Compound; System; Theory; Remark; Result
cyclic CCCH2CH2CCHCH2CH adsorbed on the Rh(211) surface; -; r2SCAN+rVV10//rev-vdW-DF2; "the same calculation in rev-vdW-DF2 missed its lab check; the slab's lower magnetic state isn't used"; ΔE_form (ref. CH4(g) and H2(g)) 7.90 eV
MoO(acac)2(OH) adsorbed on Mo(321); acac: acetylacetonate; rev-vdW-DF2; this method missed its lab check; formation energy taking Mo(s), CH4(g), H2O(g) and H2(g) as the reference states 2.58 eV
Ti(CH3C(CH2)CH3)Cl3 adsorbed on a (110)-oriented, aluminum-terminated Al3Ti substrate; -; optB88-vdW//rev-vdW-DF2; the same calculation in rev-vdW-DF2 missed its lab check; formation energy taking Ti(s), CH4(g), HCl(g) and H2(g) as the reference states -3.03 eV
Al(CH3) adsorbed on the Al/Sc-terminated Al3Sc(111) surface; -; RPBE//rev-vdW-DF2; the same calculation in rev-vdW-DF2 missed its lab check; formation energy (reference species: Al(s), CH4(g), H2(g)) 0.28 eV